First-principles data

Sr2GeSe2S2 (space group P2_1/m) by r2SCAN+rVV10 → rms vibrational amplitude of strontium along a single axis at T = 298 K 0.124 angstrom, rms vibrational amplitude of germanium along a single axis at T = 298 K 0.099 angstrom, rms vibrational amplitude of selenium along a single axis at T = 298 K 0.143 angstrom, rms vibrational amplitude of sulfur along a single axis at T = 298 K 0.111 angstrom
monoclinic TiO by r2SCAN+U → rms vibrational amplitude of titanium along a single axis at T = 298 K 0.060 angstrom, rms vibrational amplitude of oxygen along a single axis at T = 298 K 0.067 angstrom
Ca3MnN3 (calcium manganese nitride) (space group Cmcm) by DFT (r2SCAN) → rms vibrational amplitude of calcium along a single axis at T = 298 K 0.081 angstrom, rms vibrational amplitude of manganese along a single axis at T = 298 K 0.066 angstrom, rms vibrational amplitude of nitrogen along a single axis at T = 298 K 0.084 angstrom
CuZnCr4Se8 (copper zinc chromium selenide) (space group F-43m) by DFT (r2SCAN) → rms vibrational amplitude of copper along a single axis at T = 298 K 0.102 angstrom, rms vibrational amplitude of zinc along a single axis at T = 298 K 0.099 angstrom, rms vibrational amplitude of chromium along a single axis at T = 298 K 0.086 angstrom, rms vibrational amplitude of selenium along a single axis at T = 298 K 0.086 angstrom
Ag2MnAlTe4 (space group I-4) by r2SCAN+rVV10 → rms vibrational amplitude of silver along a single axis at T = 298 K 0.178 angstrom, rms vibrational amplitude of manganese along a single axis at T = 298 K 0.150 angstrom, rms vibrational amplitude of aluminum along a single axis at T = 298 K 0.144 angstrom, rms vibrational amplitude of tellurium along a single axis at T = 298 K 0.146 angstrom
Sb2Te3 (space group P-3m1) by r2SCAN+rVV10 → rms vibrational amplitude of antimony along a single axis at T = 298 K 0.121 angstrom, rms vibrational amplitude of tellurium along a single axis at T = 298 K 0.108 angstrom
TlNdMo2O8 (thallium neodymium molybdenum oxide) (space group P4/nnc) by DFT (r2SCAN) → rms vibrational amplitude of thallium along a single axis at T = 298 K 0.169 angstrom, rms vibrational amplitude of neodymium along a single axis at T = 298 K 0.080 angstrom, rms vibrational amplitude of molybdenum along a single axis at T = 298 K 0.084 angstrom, rms vibrational amplitude of oxygen along a single axis at T = 298 K 0.113 angstrom
Li2ZrTeO6 (space group R3) by DFT (r2SCAN) → rms vibrational amplitude of lithium along a single axis at T = 298 K 0.122 angstrom, rms vibrational amplitude of zirconium along a single axis at T = 298 K 0.058 angstrom, rms vibrational amplitude of tellurium along a single axis at T = 298 K 0.050 angstrom, rms vibrational amplitude of oxygen along a single axis at T = 298 K 0.077 angstrom
Rb2MnO3 (rubidium manganese oxide) (space group Cmcm) by r2SCAN+U → rms vibrational amplitude of rubidium along a single axis at T = 298 K 0.126 angstrom, rms vibrational amplitude of manganese along a single axis at T = 298 K 0.080 angstrom, rms vibrational amplitude of oxygen along a single axis at T = 298 K 0.120 angstrom
Gd2OS2 (space group P2_1/c) by DFT (r2SCAN) → rms vibrational amplitude of gadolinium along a single axis at T = 298 K 0.077 angstrom, rms vibrational amplitude of oxygen along a single axis at T = 298 K 0.081 angstrom, rms vibrational amplitude of sulfur along a single axis at T = 298 K 0.087 angstrom
Y3BiRu4O14 (yttrium bismuth ruthenium oxide) (space group R-3m) by DFT (r2SCAN) → rms vibrational amplitude of yttrium along a single axis at T = 298 K 0.080 angstrom, rms vibrational amplitude of bismuth along a single axis at T = 298 K 0.082 angstrom, rms vibrational amplitude of ruthenium along a single axis at T = 298 K 0.053 angstrom, rms vibrational amplitude of oxygen along a single axis at T = 298 K 0.074 angstrom
Sc4In2O9 (scandium indium oxide) (space group P-3c1) by DFT (r2SCAN) → rms vibrational amplitude of scandium along a single axis at T = 298 K 0.064 angstrom, rms vibrational amplitude of indium along a single axis at T = 298 K 0.063 angstrom, rms vibrational amplitude of oxygen along a single axis at T = 298 K 0.073 angstrom
AlB2-type MnB2 (space group P6/mmm) by DFT (r2SCAN) → rms vibrational amplitude of manganese along a single axis at T = 298 K 0.062 angstrom, rms vibrational amplitude of boron along a single axis at T = 298 K 0.061 angstrom
PtS2 (platinum sulfide) (space group P6_3mc) by r2SCAN+rVV10 → rms vibrational amplitude of platinum along a single axis at T = 298 K 0.064 angstrom, rms vibrational amplitude of sulfur along a single axis at T = 298 K 0.075 angstrom
Rb3TlIn2O6 (rubidium thallium indium oxide) (space group C2/m) by DFT (r2SCAN) → rms vibrational amplitude of rubidium along a single axis at T = 298 K 0.101 angstrom, rms vibrational amplitude of thallium along a single axis at T = 298 K 0.074 angstrom, rms vibrational amplitude of indium along a single axis at T = 298 K 0.071 angstrom, rms vibrational amplitude of oxygen along a single axis at T = 298 K 0.085 angstrom
Tm(SeO3)F (space group P21/c) by DFT (r2SCAN) → rms vibrational amplitude of thulium along a single axis at T = 298 K 0.071 angstrom, rms vibrational amplitude of selenium along a single axis at T = 298 K 0.073 angstrom, rms vibrational amplitude of oxygen along a single axis at T = 298 K 0.095 angstrom, rms vibrational amplitude of fluorine along a single axis at T = 298 K 0.102 angstrom
Cr2AlC MAX phase by DFT (r2SCAN) → rms vibrational amplitude of chromium along a single axis at T = 298 K 0.054 angstrom, rms vibrational amplitude of aluminum along a single axis at T = 298 K 0.070 angstrom, rms vibrational amplitude of carbon along a single axis at T = 298 K 0.062 angstrom
Y2FeC4 (yttrium iron carbide) (space group Ibam) by DFT (r2SCAN) → rms vibrational amplitude of yttrium along a single axis at T = 298 K 0.069 angstrom, rms vibrational amplitude of iron along a single axis at T = 298 K 0.067 angstrom, rms vibrational amplitude of carbon along a single axis at T = 298 K 0.075 angstrom
fcc Ac by DFT (r2SCAN) → rms vibrational amplitude of actinium along a single axis at T = 298 K 0.145 angstrom
Ba2MgZrS5 (barium magnesium zirconium sulfide) (space group Cmc2_1) by r2SCAN+rVV10 → rms vibrational amplitude of barium along a single axis at T = 298 K 0.104 angstrom, rms vibrational amplitude of magnesium along a single axis at T = 298 K 0.115 angstrom, rms vibrational amplitude of zirconium along a single axis at T = 298 K 0.099 angstrom, rms vibrational amplitude of sulfur along a single axis at T = 298 K 0.098 angstrom
Ga4SiO8 (space group C2/m) by DFT (r2SCAN) → rms vibrational amplitude of gallium along a single axis at T = 298 K 0.060 angstrom, rms vibrational amplitude of silicon along a single axis at T = 298 K 0.062 angstrom, rms vibrational amplitude of oxygen along a single axis at T = 298 K 0.072 angstrom
filled skutterudite SrFe4Sb12 by DFT (r2SCAN) → rms vibrational amplitude of strontium along a single axis at T = 298 K 0.111 angstrom, rms vibrational amplitude of iron along a single axis at T = 298 K 0.068 angstrom, rms vibrational amplitude of antimony along a single axis at T = 298 K 0.078 angstrom
LaMn2SiN (space group Cmcm) by DFT (r2SCAN) → rms vibrational amplitude of lanthanum along a single axis at T = 298 K 0.069 angstrom, rms vibrational amplitude of manganese along a single axis at T = 298 K 0.071 angstrom, rms vibrational amplitude of silicon along a single axis at T = 298 K 0.074 angstrom, rms vibrational amplitude of nitrogen along a single axis at T = 298 K 0.081 angstrom
BeCdGe2P4 (space group I-4) by DFT (r2SCAN) → rms vibrational amplitude of beryllium along a single axis at T = 298 K 0.096 angstrom, rms vibrational amplitude of cadmium along a single axis at T = 298 K 0.097 angstrom, rms vibrational amplitude of germanium along a single axis at T = 298 K 0.079 angstrom, rms vibrational amplitude of phosphorus along a single axis at T = 298 K 0.081 angstrom
K2Sn2Se5 (potassium tin selenide) (space group C2/c) by r2SCAN+rVV10 → rms vibrational amplitude of potassium along a single axis at T = 298 K 0.173 angstrom, rms vibrational amplitude of tin along a single axis at T = 298 K 0.122 angstrom, rms vibrational amplitude of selenium along a single axis at T = 298 K 0.138 angstrom
MnGe2Te4 (space group R-3m) by r2SCAN+rVV10 → rms vibrational amplitude of manganese along a single axis at T = 298 K 0.106 angstrom, rms vibrational amplitude of germanium along a single axis at T = 298 K 0.122 angstrom, rms vibrational amplitude of tellurium along a single axis at T = 298 K 0.111 angstrom
MgTiO3 (space group P-1) by DFT (r2SCAN) → rms vibrational amplitude of magnesium along a single axis at T = 298 K 0.092 angstrom, rms vibrational amplitude of titanium along a single axis at T = 298 K 0.082 angstrom, rms vibrational amplitude of oxygen along a single axis at T = 298 K 0.097 angstrom
MgGa2Se4 (magnesium gallium selenide) (space group R-3m) by r2SCAN+rVV10 → rms vibrational amplitude of magnesium along a single axis at T = 298 K 0.135 angstrom, rms vibrational amplitude of gallium along a single axis at T = 298 K 0.114 angstrom, rms vibrational amplitude of selenium along a single axis at T = 298 K 0.116 angstrom
intermetallic Eu2IrGa3 (space group P6_3/mmc) by DFT (r2SCAN) → rms vibrational amplitude of europium along a single axis at T = 298 K 0.089 angstrom, rms vibrational amplitude of iridium along a single axis at T = 298 K 0.078 angstrom, rms vibrational amplitude of gallium along a single axis at T = 298 K 0.087 angstrom
intermetallic ThPdIn (space group P-62m) by DFT (r2SCAN) → rms vibrational amplitude of thorium along a single axis at T = 298 K 0.083 angstrom, rms vibrational amplitude of palladium along a single axis at T = 298 K 0.096 angstrom, rms vibrational amplitude of indium along a single axis at T = 298 K 0.085 angstrom
Li2BeH4 (lithium beryllium hydride) (space group P2_1/c) by DFT (r2SCAN) → rms vibrational amplitude of lithium along a single axis at T = 298 K 0.170 angstrom, rms vibrational amplitude of beryllium along a single axis at T = 298 K 0.118 angstrom, rms vibrational amplitude of hydrogen along a single axis at T = 298 K 0.183 angstrom
Sr3CoTi2O9 (strontium cobalt titanium oxide) (space group P-3m1) by r2SCAN+U → rms vibrational amplitude of strontium along a single axis at T = 298 K 0.076 angstrom, rms vibrational amplitude of cobalt along a single axis at T = 298 K 0.048 angstrom, rms vibrational amplitude of titanium along a single axis at T = 298 K 0.060 angstrom, rms vibrational amplitude of oxygen along a single axis at T = 298 K 0.083 angstrom